Compound; System; Theory; Remark; Result
orthorhombic antipolar Hf0.5Zr0.5O2 (space group No. 61, Pbca) containing strontium on 3.12% of its cation sites and charge-balancing oxygen vacancies on 1.56% of its O sites; epitaxially strained to the (001) plane of the polar phase at -1% biaxial strain, in its own lowest-energy orientation, single Zr16Hf15SrO63 SQS; HSE06 on r2SCAN+rVV10 geometries; not checked against measurements; calculated E_gap (counting any defect levels) 5.61 eV
wurtzite ZnO with 41.7% Ca on the cation sublattice; cell and ions relaxed to zero stress, single Zn28Ca20O48 SQS cell; HSE06 on r2SCAN+rVV10 geometries; this method missed its lab check; calculated E_gap (counting any defect levels) 3.44 eV
calcium and zirconium co-doped AlN, hexagonal BN-like polymorph with planarity enforced, 8.33% and 8.33% of cation sites respectively; in-plane cell vectors of the wurtzite phase's (0001) plane scaled by +2% biaxial strain, one special quasi-random Al40Ca4Zr4N48 cell; HSE06 on r2SCAN+rVV10 geometries; this method missed its lab check; calculated E_gap (counting any defect levels) 2.63 eV
BaZrO3-based perovskite alloy with 1 In on the Zr sublattice and 1 F on the O sublattice per 8 formula units; unstressed, most stable arrangement identified, Pm space group; DFT (LDA); not checked against measurements; calculated E_gap 3.16 eV
La/F co-substituted polar orthorhombic Hf0.5Zr0.5O2, La at 3.12% of the cation sublattice and F at 1.56% of the anion sublattice; unstressed, one Zr16Hf15LaO63F SQS, uniform polarization inversion, polar → tetragonal → reversed polar; HSE06 on r2SCAN+rVV10 geometries; -; calculated E_gap (at the transition state) 5.93 eV
bilayer of BiTeI (Te-Bi-I from the bottom) in AbC AbC stacking; registry given bottom first, anions in caps; rev-vdW-DF2; not checked against measurements; calculated E_gap 1.18 eV
wz-AlN:Li,P with 8.33% Li and 8.33% P as percentages of all cation sites; stress-free, one Al40Li4P4N48 SQS, most favourable unconstrained ferroelectric reversal path identified in a cell of 48 f.u.; HSE06 on r2SCAN+rVV10 geometries; -; calculated E_gap (at the transition state) 2.74 eV
AbA BcB-stacked Janus bilayer WSSe (Se-W-S/S-W-Se); compressive normal stress of 4 GPa across the layers, letters run bottom to top, capital letters denote anions; r2SCAN+rVV10; not checked against measurements; calculated E_gap 0.90 eV
NaCl-type ZnO with 16.7% Na and 16.7% Ga substitution on the cation sublattice; cell and ions relaxed to zero stress, single Zn32Na8Ga8O48 SQS cell; DFT (r2SCAN); the same calculation in HSE06 missed its lab check; calculated E_gap (counting any defect levels) 1.78 eV
few-layer WS2 (N = 6) with AbA BcB AbA CaC AbA BcB stacking; registry given bottom first, anions in caps; r2SCAN+rVV10; not checked against measurements; calculated E_gap 1.22 eV
wz-AlN:Ca,Sn with 25% Ca and 25% Sn as percentages of all cation sites; cell and ions relaxed to zero stress, single Al24Ca12Sn12N48 SQS cell; DFT (LDA); the same calculation in HSE06 missed its lab check; calculated E_gap (counting any defect levels) 0.50 eV
P21/c monoclinic phase of Hf0.5Zr0.5O2 with Sr dopants on 3.12% of cation sites and Ta co-dopants on 6.25%; cell and ions relaxed to zero stress, single Zr15Hf14Ta2SrO64 SQS cell; HSE06 on r2SCAN+rVV10 geometries; not checked against measurements; calculated E_gap (counting any defect levels) 5.23 eV
La+V co-substituted Hf0.5Zr0.5O2 with the tetragonal P42/nmc structure (cation-site fractions: 9.38% La, 9.38% V); cell and ions relaxed to zero stress, single Hf13Zr13La3V3O64 SQS cell; hybrid DFT (HSE06); "not checked against measurements; the tetragonal cell is distorted, and is tetragonal only on average"; calculated E_gap (counting any defect levels) 4.00 eV
monolayer GaSe-type AlTe on a polar α-In2Se3-type In2S3 monolayer; GaSe-type AlTe on the fourfold side of the polar layer, 1×1 on 1×1, polar layer strained, dipole pointing toward it; HSE06 on r2SCAN+rVV10 geometries; not checked against measurements; calculated E_gap 1.36 eV
La+P co-substituted Hf0.5Zr0.5O2 with the tetragonal P42/nmc structure (cation-site fractions: 6.25% La, 6.25% P); cell and ions relaxed to zero stress, single Hf14Zr14La2P2O64 SQS cell; HSE06 on r2SCAN+rVV10 geometries; "not checked against measurements; the tetragonal cell is distorted, and is tetragonal only on average"; calculated E_gap (counting any defect levels) 5.69 eV
antipolar orthorhombic (Pbca) HfO2 with Sc on 6.25% of the cation sites and H on 3.12% of the anion sites; stress-free, one quasi-random Hf30Sc2O62H2 cell; r2SCAN+rVV10; not checked against measurements; calculated E_gap (counting any defect levels) 4.75 eV